According to GGA-PBEsol, the neutral hydrogen interstitial in Ga4InZn3Ca2 (P-4m2) (30-atom simulation cell) (remark: doubtful: it relaxed to a cell whose proportions differ from the given one's by over 8%) has a density of states within about 0.4 eV of the Fermi energy of 0.281 states/eV per atom. At the HSE level, a neutral missing oxygen atom in PbPtAsO6 (P312) (27-atom simulation cell) (remark: doubtful: a missing or small moment may come from starting with too little spin, or none) shows a density of states within about 0.4 eV of the Fermi energy of 0.180 states/eV per atom.